With r2SCAN meta-GGA, we obtain for the (011) surface plane of Hf₃GaC (space group Cmcm, #63) a vacuum work function of 3.73 eV. With r2SCAN meta-GGA, we obtain for the (113) surface plane of ZrCu₆Si₂ (space group P4/mmm, #123) a vacuum work function of 4.52 eV. With r2SCAN meta-GGA, we obtain for the (110) surface plane of L12 Pt₃Ga (space group Pm3̄m, #221) a vacuum work function of 5.05 eV. With r2SCAN meta-GGA, we obtain for the (112̄0) surface plane of hexagonal OsB a vacuum work function of 4.84 eV.